According to r²SCAN, BaB₂S₆ (space group Cmce) has an energy above hull of 0.0 meV/atom, a cohesive energy of 4.47 eV/atom and a density of 3.01 g/cm³. At the r²SCAN level, SrGe(PO4)2 (space group C2/c) shows an energy above hull of 0.0 meV/atom, a cohesive energy of 5.48 eV/atom and a density of 3.95 g/cm³.